* otherwise uncovered silicon (001) surface with 2×1 periodicity, reaction Ga(C2H5)2* → GaC2H5* + H* + C2H4(g) (β-hydride elimination; the group's β H atom goes to a surface Si atom that is three or more bonds from its site) at the two atoms of one dimer (Si-Ga(C2H5)2 and Si-H), 2.36 nm² simulation cell: rev-vdW-DF2//r2SCAN+rVV10 (remark: not checked against measurements; the surface rearranged as it relaxed) activation energy relative to the initial point of the path 0.45 eV, reverse reaction barrier relative to the adsorbed product state 0.72 eV
* otherwise H-covered Si(001)-(2×1) with SB steps (rebonded), reaction CH3* + H* → CH4(g) (recombinative desorption) at the two atoms of the upper terrace's last dimer (Ge-CH3 and Ge-H), 4.73 nm² simulation cell: RPBE//r2SCAN+rVV10 (remark: r2SCAN+rVV10 missed its lab check on barriers) E_a 2.18 eV, reverse reaction barrier relative to the adsorbed product state 1.56 eV
* α-cristobalite SiO2(101) with 4.9 single Si-OH groups per nm², etch step (*O)3Si(OH) + HF(g) → (*O)2SiF(OH) + *OH (HF breaking the Si-O back bond, with a neighbouring group of the surface as the proton's relay), in-plane supercell area: 1.63 nm2: rev-vdW-DF2//r2SCAN+rVV10 (remark: r2SCAN+rVV10 missed its lab check on barriers; a lower path may exist) activation barrier relative to the adsorbed state 2.08 eV, transition-state energy relative to the separated reactants 1.43 eV, activation barrier in the reverse direction 1.13 eV
* amorphous Al2O3 at a coverage of 7.2 OH/nm² after conversion of one O-H* site to O-Ru(CO)3(tmm·H)* by Ru(tmm)(CO)3 with no gaseous byproduct, reaction Ru(CO)3(tmm·H)* + H2 → RuH(CO)3* + tmm·H2, 1.11 nm² periodic slab model: optB88-vdW//r2SCAN+rVV10 (remark: not checked against measurements; one patch of a glass that a learned potential made; the precursor's own reaction is doubtful; the slab has a lower form) activation energy from the adsorbed state 1.48 eV, transition-state energy relative to the separated reactants 1.32 eV, ΔE_rxn (separated reactants → adsorbed products) -0.43 eV, reaction energy from the separated reactants to the separated products 1.18 eV, ΔE, separated reactants → separated products, annealed surface -0.44 eV, desorption energy of the gaseous by-product 1.60 eV
* β-Si3N4(0001) with a mixed termination of 6.0 NH2 nm⁻² and 6.0 NH nm⁻², etch step (*N)2(*NH)SiBr + HF(g) → (*N)2SiBrF···*NH2 (HF adding across the Si-N back bond (to *NH)), lateral cell size: 1.50 nm²: HSE06-D3(BJ)//r2SCAN+rVV10 (remark: r2SCAN+rVV10 missed its lab check on barriers; a higher saddle may lie on the way) activation barrier relative to the adsorbed reactants 1.56 eV, transition-state energy relative to the separated reactants 0.94 eV
* H-terminated Ge(110), reaction SnCl2(g) + H* → SnHCl2* (insertion in a surface bond) at a surface Ge atom, 1.36 nm² simulation cell: HSE06-D3(BJ)//r2SCAN+rVV10 with a ωB97M-V cluster correction (remark: not checked against measurements) activation barrier relative to the adsorbed state 1.58 eV, transition-state energy relative to the separated reactants 0.90 eV, ΔE‡_rev 1.64 eV